Relaxed structures from a DFT study of P on N's site next to interstitial Ga in GaN (P63mc)

They can include metastable forms, forms that only their symmetry keeps from distorting, and reference structures, such as a clean host or a free molecule. Many lattices were held, and may come from another functional. Learned potentials proposed many of the starting structures, and made any amorphous part.

A supercell with the defect (37 Ga, 35 N and 1 P atoms, charge +1), relaxed in r2SCAN:
73
Lattice="-7.9599 2.7574 5.1846 7.9599 -2.7574 5.1846 4.7759 8.2721 5.1846" pbc="T T T"
N -0.003 1.817 1.968
Ga -1.588 0.88 2.573
Ga 1.602 0.93 2.591
N 6.379 -1.761 4.54
N 1.639 0.991 4.545
N -0.067 3.628 4.544
N -3.214 3.714 4.546
N 3.223 3.671 4.54
N 4.776 0.929 4.551
N -1.628 0.983 4.55
Ga 1.563 4.535 5.004
Ga 4.797 4.579 5.129
Ga 4.826 -0.893 5.221
Ga 0.014 1.834 5.197
Ga 6.353 1.839 5.187
Ga -3.214 1.893 5.186
Ga 3.222 1.875 5.197
Ga -1.596 4.551 5.22
N 1.537 4.46 6.911
N 3.233 7.448 6.853
N 6.433 7.409 7.05
N 0.014 1.833 7.136
N 3.192 1.821 7.142
N 6.354 1.841 7.132
N -3.182 1.852 7.13
N -4.764 4.589 7.125
N 4.751 4.57 7.068
N -0.012 7.357 7.066
N 4.799 -0.915 7.161
N -1.591 4.581 7.162
Ga 1.63 6.398 7.222
N 7.857 4.652 7.253
N 9.521 1.724 7.362
Ga 4.8 6.48 7.418
Ga 3.143 3.663 7.666
Ga 9.497 3.671 7.693
Ga 1.596 0.941 7.797
Ga 4.775 0.919 7.786
Ga 7.865 0.857 7.833
Ga -1.583 1.03 7.834
Ga -3.186 3.679 7.789
Ga 0.013 3.673 7.759
Ga 6.308 3.672 7.798
Ga -4.742 6.383 7.822
Ga -1.538 6.409 7.794
Ga 7.955 6.482 7.797
Ga 0.062 9.156 7.798
Ga 2.652 5.8 9.13
N 1.582 0.937 9.725
N 6.36 3.602 9.739
N -0.025 3.658 9.733
N 3.084 3.712 9.739
N 9.522 3.667 9.699
N -1.559 6.423 9.728
P 4.79 6.506 9.697
N 8.034 6.473 9.74
N -3.124 9.176 9.711
N 0.035 9.161 9.733
Ga 11.161 4.632 10.128
Ga 7.923 4.615 10.282
Ga -1.542 10.127 10.304
Ga -0.004 1.815 10.397
Ga 3.154 1.824 10.371
Ga 4.793 4.39 10.478
Ga -0.071 7.378 10.482
Ga 6.62 7.513 10.49
N 1.558 6.408 10.565
Ga 1.423 4.409 10.681
Ga 3.084 7.641 10.733
N 4.795 4.555 12.383
N 6.446 7.368 12.393
N 3.229 7.418 12.592
Ga 4.847 6.42 12.959

A supercell with the defect (37 Ga, 35 N and 1 P atoms, charge +1), relaxed in HSE06:
73
Lattice="-7.9599 2.7574 5.1846 7.9599 -2.7574 5.1846 4.7759 8.2721 5.1846" pbc="T T T"
N -0.002 1.817 1.97
Ga -1.588 0.88 2.573
Ga 1.601 0.928 2.59
N 6.38 -1.761 4.54
N 1.64 0.99 4.547
N -0.067 3.627 4.545
N -3.215 3.714 4.546
N 3.222 3.67 4.539
N 4.778 0.928 4.551
N -1.629 0.981 4.555
Ga 1.564 4.533 5.006
Ga 4.796 4.579 5.126
Ga 4.827 -0.895 5.219
Ga 0.013 1.834 5.198
Ga 6.353 1.839 5.187
Ga -3.214 1.893 5.185
Ga 3.222 1.874 5.194
Ga -1.595 4.552 5.217
N 1.54 4.459 6.912
N 3.234 7.448 6.853
N 0.014 1.832 7.139
N 3.193 1.819 7.141
N 6.354 1.84 7.134
N -3.182 1.852 7.131
N -4.765 4.59 7.125
N 4.751 4.571 7.067
N -0.011 7.356 7.065
N 6.431 7.407 7.05
N 4.798 -0.916 7.161
N -1.589 4.581 7.161
Ga 1.63 6.398 7.211
N 7.859 4.65 7.253
N 9.521 1.725 7.362
Ga 4.798 6.48 7.41
Ga 3.144 3.659 7.659
Ga 9.498 3.672 7.7
Ga 1.596 0.941 7.798
Ga 4.775 0.918 7.785
Ga 7.867 0.857 7.835
Ga -1.583 1.031 7.837
Ga -3.185 3.68 7.787
Ga 0.015 3.674 7.758
Ga 6.309 3.673 7.797
Ga -4.743 6.383 7.822
Ga -1.539 6.409 7.794
Ga 7.954 6.481 7.796
Ga 0.062 9.155 7.798
Ga 2.649 5.803 9.131
N 1.583 0.937 9.726
N 6.357 3.604 9.739
N -0.023 3.659 9.738
N 3.082 3.718 9.738
N 9.522 3.667 9.706
N -1.559 6.423 9.729
P 4.791 6.509 9.697
N 8.032 6.474 9.74
N -3.125 9.177 9.71
N 0.034 9.161 9.734
Ga 11.163 4.633 10.13
Ga 7.92 4.617 10.282
Ga -1.542 10.127 10.303
Ga -0.004 1.816 10.397
Ga 3.154 1.825 10.37
Ga 4.792 4.389 10.479
Ga -0.069 7.376 10.482
Ga 6.626 7.516 10.493
N 1.559 6.407 10.56
Ga 1.42 4.412 10.686
Ga 3.077 7.643 10.738
N 4.794 4.554 12.383
N 6.445 7.368 12.393
N 3.227 7.419 12.592
Ga 4.846 6.42 12.958

A supercell with the defect (37 Ga, 35 N and 1 P atoms, charge +1), relaxed in PBEsol:
73
Lattice="-7.9599 2.7574 5.1846 7.9599 -2.7574 5.1846 4.7759 8.2721 5.1846" pbc="T T T"
N -0.002 1.816 1.97
Ga -1.587 0.881 2.578
Ga 1.601 0.928 2.595
N 6.382 -1.759 4.541
N 1.641 0.992 4.548
N -0.067 3.627 4.542
N -3.212 3.71 4.546
N 3.221 3.671 4.538
N 4.778 0.928 4.553
N -1.626 0.981 4.554
Ga 1.563 4.528 5.006
Ga 4.794 4.578 5.13
Ga 4.829 -0.894 5.223
Ga 0.014 1.833 5.199
Ga 6.356 1.839 5.189
Ga -3.213 1.89 5.187
Ga 3.223 1.876 5.199
Ga -1.596 4.549 5.22
N 1.536 4.459 6.915
N 3.231 7.447 6.858
N 0.014 1.833 7.138
N 3.193 1.823 7.144
N 6.354 1.84 7.133
N -3.182 1.851 7.131
N -4.765 4.586 7.13
N 4.753 4.569 7.069
N -0.022 7.362 7.064
N 6.432 7.407 7.051
N 4.799 -0.916 7.163
N -1.59 4.58 7.162
Ga 1.616 6.402 7.181
N 7.86 4.649 7.253
N 9.523 1.731 7.355
Ga 4.801 6.477 7.42
Ga 3.145 3.666 7.678
Ga 9.496 3.672 7.705
Ga 1.597 0.943 7.8
Ga 4.775 0.919 7.788
Ga 7.869 0.859 7.829
Ga -1.582 1.031 7.835
Ga -3.185 3.678 7.791
Ga 0.012 3.673 7.763
Ga 6.309 3.671 7.798
Ga -4.744 6.382 7.819
Ga -1.543 6.408 7.795
Ga 7.955 6.482 7.796
Ga 0.062 9.158 7.801
Ga 2.652 5.821 9.098
N 1.581 0.935 9.727
N 6.357 3.601 9.738
N -0.021 3.66 9.736
N 3.088 3.695 9.744
N 9.52 3.667 9.714
N -1.562 6.422 9.729
P 4.797 6.507 9.702
N 8.037 6.475 9.738
N -3.126 9.175 9.709
N 0.033 9.162 9.735
Ga 11.165 4.635 10.128
Ga 7.912 4.621 10.28
Ga -1.544 10.126 10.305
Ga 0 1.818 10.399
Ga 3.156 1.817 10.376
Ga 4.786 4.386 10.476
N 1.556 6.415 10.54
Ga -0.074 7.378 10.48
Ga 6.627 7.517 10.494
Ga 1.436 4.418 10.67
Ga 3.083 7.637 10.737
N 4.793 4.553 12.383
N 6.446 7.369 12.396
N 3.224 7.414 12.597
Ga 4.847 6.418 12.955

A supercell with the defect (37 Ga, 35 N and 1 P atoms, charge +1), relaxed in RPBE:
73
Lattice="-7.9599 2.7574 5.1846 7.9599 -2.7574 5.1846 4.7759 8.2721 5.1846" pbc="T T T"
N -0.002 1.815 1.972
Ga -1.587 0.875 2.581
Ga 1.601 0.928 2.596
N 6.382 -1.756 4.542
N 1.641 0.995 4.547
N -0.072 3.625 4.543
N -3.211 3.71 4.547
N 3.224 3.672 4.539
N 4.777 0.928 4.554
N -1.626 0.978 4.552
Ga 1.561 4.525 4.997
Ga 4.796 4.579 5.132
Ga 4.83 -0.893 5.228
Ga 0.014 1.83 5.198
Ga 6.357 1.839 5.187
Ga -3.212 1.891 5.186
Ga 3.225 1.878 5.202
Ga -1.597 4.549 5.224
N 1.534 4.454 6.911
N 3.232 7.45 6.853
N 0.014 1.831 7.137
N 3.193 1.821 7.146
N 6.354 1.841 7.13
N -3.183 1.85 7.129
N -4.765 4.585 7.129
N 4.751 4.569 7.072
N -0.026 7.364 7.065
N 6.433 7.409 7.051
N 4.801 -0.916 7.167
N -1.592 4.579 7.165
Ga 1.612 6.402 7.165
N 7.858 4.65 7.255
N 9.522 1.731 7.364
Ga 4.801 6.478 7.422
Ga 3.142 3.665 7.68
Ga 9.492 3.672 7.707
Ga 1.596 0.943 7.801
Ga 4.776 0.919 7.789
Ga 7.863 0.858 7.829
Ga -1.584 1.035 7.835
Ga -3.187 3.677 7.792
Ga 0.013 3.674 7.765
Ga 6.306 3.671 7.798
Ga -4.741 6.381 7.818
Ga -1.543 6.408 7.795
Ga 7.954 6.483 7.797
Ga 0.064 9.157 7.802
Ga 2.653 5.828 9.086
N 1.581 0.935 9.727
N 6.355 3.6 9.738
N -0.02 3.661 9.734
N 3.086 3.693 9.743
N 9.516 3.668 9.72
N -1.56 6.422 9.728
P 4.802 6.512 9.704
N 8.039 6.476 9.738
N -3.122 9.173 9.709
N 0.036 9.161 9.735
Ga 11.168 4.634 10.117
Ga 7.905 4.624 10.277
Ga -1.542 10.126 10.303
Ga 0.001 1.818 10.402
Ga 3.156 1.817 10.375
Ga 4.783 4.391 10.472
N 1.557 6.415 10.539
Ga -0.073 7.378 10.477
Ga 6.629 7.519 10.495
Ga 1.438 4.416 10.673
Ga 3.089 7.637 10.744
N 4.793 4.554 12.38
N 6.447 7.369 12.398
N 3.224 7.413 12.61
Ga 4.851 6.415 12.951
